Computed values

tetragonal AgTlI2 [I4/mcm] by r²SCAN+rVV10, harmonic -> square root of the one-axis MSD of silver atoms at 298 K from vdW-corrected r²SCAN 0.211 angstrom
cubic AuAgCs2 [Fm-3m], element: Ag by r²SCAN+rVV10, harmonic -> square root of the one-axis MSD of silver atoms at 298 K from vdW-corrected r²SCAN 0.24 angstrom